Calculated properties

amorphous SiO2 with 4.1 OH per nm², reaction [C4H11O2Si]* + Ru(tmm)(CO)3 → [C4H11O2Si]Ru(tmm)(CO)2* + CO (Ru(tmm)(CO)3 = tricarbonyl(trimethylenemethane)ruthenium) at a full inhibitor layer of butyltrihydroxysilane (bound by Si(nBu)(OH)3 + H* → SiC4H11O2* + H2O; 2.8 per nm²), 1.45 nm² cell
functional: rev-vdW-DF2//r²SCAN+rVV10
remark: not checked against measurements; an unconfirmed saddle; one patch of a glass that a learned potential made; the slab has a lower form
ΔETS (vs. separated reactants): 1.08 eV
ΔE‡ (from the adsorbed state): 1.67 eV